Computed values

Formula; System; Method; Remark; Scandium-45 quadrupole coupling constant (QCC) [MHz]; η
monoclinic HfO2; Sc_Hf-Sn_Hf, charge 0, spin 1/2, about C1 symmetry, nucleus: Sc with 7 O at 2.05 to 2.34 Å, part of the defect, 2.19 Å from the atom with the most spin; HSE06; not checked against measurements; -16.8; 0.11